crystal; space group; system; method; c-axis phonon thermal conductivity κ_ph at room temperature (Boltzmann transport equation, r²SCAN meta-GGA) [W m⁻¹ K⁻¹]; lab value
rhombohedral Mg5Sn3(CN2)2N6; R-3m; temperature: 300; r²SCAN; 5.98; -
hexagonal SrBe3O4; P-62c; temperature: 300; r²SCAN; 8.90; -
Mg2NbO2F3; P2/m; temperature: 300; r²SCAN; 4.30; -
3R-CuAlO2; -; temperature: 300; r²SCAN; 72.04; thermal conductivity = 3.5 W/(m K) (delafossite, 298 K, bulk material)